Simulation summary

ZnScInO4 (11-20) surface (space group R3m, #160), 5.1 Å film
functional: DFT-PBEsol
E_surf: 1.19 J m-2